{"compound": "orthorhombic CrCs3F7", "space_group": "Pbam, No. 55", "method": "r2SCAN+U", "magnetization M [μB per atom]": 0.18}
{"compound": "orthorhombic PtY3N", "space_group": "Cmcm, No. 63", "method": "DFT-r2SCAN", "magnetization M [μB per atom]": 0.08}
{"compound": "orthorhombic Mn2CeGeN", "space_group": "Cmcm, No. 63", "method": "DFT-r2SCAN", "magnetization M [μB per atom]": 0.20}
{"compound": "MnPd7P2", "space_group": "I4/mmm", "method": "DFT-r2SCAN", "magnetization M [μB per atom]": 0.47}
{"compound": "Fe2Pd3Cu3", "space_group": "Immm", "method": "DFT-r2SCAN", "magnetization M [μB per atom]": 0.82}
{"compound": "monoclinic Am2KF8", "space_group": "C2/m, No. 12", "method": "DFT-r2SCAN", "magnetization M [μB per atom]": 1.00}
{"compound": "tetragonal Cu2PS4", "space_group": "I-42m, No. 121", "method": "DFT-r2SCAN", "magnetization M [μB per atom]": 0.12}
{"compound": "monoclinic NpRb4I7", "space_group": "C2/m, No. 12", "method": "r2SCAN+U", "magnetization M [μB per atom]": 0.33}
{"compound": "MnNi2Rh3", "space_group": "Cmmm", "method": "DFT-r2SCAN", "magnetization M [μB per atom]": 0.00}
{"compound": "tetragonal FeTiGe2", "space_group": "P4/nmm, No. 129", "method": "DFT-r2SCAN", "magnetization M [μB per atom]": 0.00}
{"compound": "monoclinic Pt4Pd5Co2", "space_group": "P2/m, No. 10", "method": "DFT-r2SCAN", "magnetization M [μB per atom]": 0.69}
{"compound": "CaSc2Mg3", "space_group": "P4/mmm", "method": "DFT-r2SCAN", "magnetization M [μB per atom]": 0.00}
{"compound": "orthorhombic SnNiZnO4", "space_group": "Imma, No. 74", "method": "r2SCAN+U", "magnetization M [μB per atom]": 0.00}
{"compound": "monoclinic CuBiF6", "space_group": "C2/m, No. 12", "method": "r2SCAN+U+rVV10", "magnetization M [μB per atom]": 0.00}
{"compound": "tetragonal Al5RhCr", "space_group": "P4/mmm, No. 123", "method": "DFT-r2SCAN", "magnetization M [μB per atom]": 0.45}
{"compound": "orthorhombic Ir5Fe", "space_group": "Amm2, No. 38", "method": "DFT-r2SCAN", "magnetization M [μB per atom]": 0.52}